formula & symmetry & system & functional & calculated band gap [eV] \\
\hline
HfZrNb2Ge2 & I4mm & - & DFT-HSE06 & 0.00 \\
RuCu8 & I4/mmm & at a pressure of 12 GPa & DFT-r2SCAN & 0.00 \\